Calculations on a C atom (in C3H6O; bonded to O and 2 C, and to O of the surface) of reacted acetone (inserted into a surface Si-O bond) on non-crystalline SiO₂ carrying 4.1 fluorine atoms per nm² of surface (adsorbed at a surface density of 0.69 × 10¹⁴ per cm²) with HSE06 ΔSCF on r2SCAN+rVV10 geometries (remark: not checked against measurements; one small patch, and a learned potential made the glass; the surface is metastable, as it has a lower form; other products may be lower) yield a core-level C 1s binding-energy shift (relative to C bonded to O and 2 C in gaseous acetone) of 0.78 eV.